First-principles data

Calculations on a surface In atom (bonded to 4 O, and to F of the adsorbate; 1.2 Å below the adsorbate-free surface's top heavy atom) beside reacted MoF6 (split into F5MoO (with O from the slab, on In) and F (on In)) on fluorinated bixbyite-type In2O3(111) with 3.4 F atoms/nm² in bridge sites (θ = 0.56 nm⁻²) with r2SCAN ΔSCF on r2SCAN+rVV10 geometries (remark: its lab check passed, but had no case like this; its calibration, in a metal, may not carry over; other products may be lower) yield an In 3d5/2 binding energy (referenced to the vacuum level of the adsorbate-free surface, calibrated to one measured line) of 450.23 eV.